{"compound": "monoclinic C4 Mg3 N8 Zn1", "space_group": "C2", "method": "PET-OMat-S (machine-learned potential)", "volume per atom [Å^3/atom]": 14.1}